## Si₂H₆ on clean α-Al₂O₃(0001), molecular adsorbate, areal density 0.73 nm⁻²
r²SCAN+rVV10 results
remark: at best metastable, as a reacted form is lower in r2SCAN+rVV10
shortest bond from adsorbate H to surface Al: 1.95 Å
largest change in Si-H bond length on adsorption: 0.030 Å
largest change in Si-Si bond length on adsorption: 0.010 Å

## atomic H adsorbed on Al/Ni-terminated NiAl(110) precovered with 12.8 Al per nm², A = 0.94 nm²
rev-vdW-DF2 results
shortest bond from adsorbate H to surface Al: 1.74 Å

## H* on N-precovered, Al/Sc-terminated Al₃Sc(111) (14.6 N/nm²), A = 1.16 nm²
rev-vdW-DF2 results
remark: the surface itself rearranges; the layer rearranges into a lower form than its reference; may include a further rebuilding of the surface
shortest bond from adsorbate H to surface Al: 1.80 Å

## AlH(CH₃)₂I adspecies on the Al termination of CuAl₂(001) (theta phase)
rev-vdW-DF2 results
shortest bond from adsorbate H to surface Al: 1.72 Å
shortest bond from adsorbate I to surface Al: 2.82 Å
Al-C bond length within the adsorbate: 1.96 Å
Al-H bond length within the adsorbate: 1.71 Å
Al-I bond length within the adsorbate: 2.71 Å